Calculated properties

## BaTaNbO6 (No. 149)
r²SCAN results
shear elastic modulus: 37 GPa
modulus of elasticity: 99 GPa

## BaInGa (P63mc)
r²SCAN results
shear elastic modulus: 23 GPa
modulus of elasticity: 56 GPa

## Nb5Ga4 (No. 193)
PBE results
shear elastic modulus: 90 GPa
modulus of elasticity: 226 GPa

## Sb3O4Cl (No. 13)
r²SCAN+rVV10 results
shear elastic modulus: 20 GPa
modulus of elasticity: 52 GPa

## La3Ga (No. 194)
r²SCAN results
shear elastic modulus: 18 GPa
modulus of elasticity: 46 GPa

## LaNi2B3 (No. 12), no spin
r²SCAN results
shear elastic modulus: 70 GPa
modulus of elasticity: 182 GPa

## MgSiO3 ilmenite
r²SCAN results
shear elastic modulus: 134.2 GPa
modulus of elasticity: 333 GPa
lab value: shear modulus = 132 GPa (ilmenite, 298 K, Voigt-Reuss-Hill average); MgSiO3 (phase not stated): Young's modulus = 90 GPa (ceramic)

## LuOsIrB2 (No. 15)
r²SCAN results
shear elastic modulus: 47 GPa
modulus of elasticity: 132 GPa

## BaPbV2O6 (No. 25)
r²SCAN+U results
shear elastic modulus: 42.2 GPa
modulus of elasticity: 104 GPa

## Ba3SrB8O16 (No. 30)
r²SCAN+rVV10 results
shear elastic modulus: 32 GPa
modulus of elasticity: 84 GPa

## HfPd2Zn (No. 225)
r²SCAN results
shear elastic modulus: 33 GPa
modulus of elasticity: 93 GPa

## W2ReN3 (P4/mmm)
r²SCAN results
shear elastic modulus: 230 GPa
modulus of elasticity: 575 GPa

## TaO2Br (No. 63)
r²SCAN+rVV10 results
shear elastic modulus: 43 GPa
modulus of elasticity: 105 GPa

## NaAsTeO6 (P312)
r²SCAN+rVV10 results
shear elastic modulus: 45.5 GPa
modulus of elasticity: 115 GPa

## Y2Pd2Pb (P4/mbm)
r²SCAN results
shear elastic modulus: 30 GPa
modulus of elasticity: 80 GPa

## behierite (TaBO4)
PBE results
shear elastic modulus: 156.2 GPa
modulus of elasticity: 393 GPa

## L12 Ni3Ge
r²SCAN results
shear elastic modulus: 98.5 GPa
modulus of elasticity: 256 GPa

## HgIBr (P21)
r²SCAN+rVV10 results
shear elastic modulus: 5 GPa
modulus of elasticity: 13 GPa

## monoclinic Cu2SiS3
PBE results
shear elastic modulus: 36 GPa
modulus of elasticity: 95 GPa

## NiZn2 (No. 123)
r²SCAN results
shear elastic modulus: 50 GPa
modulus of elasticity: 130 GPa

## Tl6InAs3 (No. 11)
r²SCAN+rVV10 results
shear elastic modulus: 8 GPa
modulus of elasticity: 21 GPa

## Rb2Cd(CO3)2 (No. 166)
r²SCAN results
shear elastic modulus: 14 GPa
modulus of elasticity: 38 GPa

## LiScZnP2 (No. 156)
r²SCAN results
shear elastic modulus: 62 GPa
modulus of elasticity: 149 GPa

## RhPt4Ga3 (No. 55)
PBE results
shear elastic modulus: 62.4 GPa
modulus of elasticity: 169 GPa